First-principles data

bixbyite In2O3 (space group Ia-3), vacancy of O next to interstitial H, charge +1, C1 symmetry / PBEsol at r²SCAN's lattice (remark: the H fills the vacancy) / shortest H–In bond length at the defect: 2.056 Å